Relaxed structures from a DFT study of an ordered alloy with C on 1 of 8 N sites in AlN (P63mc); wurtzite structure, neutral Al8N7C cell of symmetry Cm, in shear on (10-10) along [-12-10]

They can include metastable forms, forms that only their symmetry keeps from distorting, and reference structures, such as a clean host or a free molecule. Many lattices were held, and may come from another functional.

The crystal with its guest (Al8N7C, net moment 1 μB), relaxed in r2SCAN with the lattice free:
{"group": "P3m1", "cell": {"a": 6.3, "c": 4.946}, "sites": [["Al", "1a", 0, 0, 0.9771], ["Al", "1b", "1/3", "2/3", 0.496], ["Al", "3d", 0.0016, 0.5008, 0.9986], ["Al", "3d", 0.342, 0.171, 0.4931], ["C", "1a", 0, 0, 0.3962], ["N", "1b", "1/3", "2/3", 0.8818], ["N", "3d", 0.3362, 0.1681, 0.8823], ["N", "3d", 0.5, 0, 0.381]]}
